Calculated properties

crystal & space group & system & functional & result \\
\hline
CdTe0.1S0.9 & P6_3mc & random mixed crystal & r²SCAN+rVV10 & ΔHf -0.75 eV per atom \\
Sr4Mg3Ag (1 0 0) surface & P4/mmm & top layer Mg3Ag, then 4 Sr & r2SCAN meta-GGA & E_vac − EF 3.37 eV \\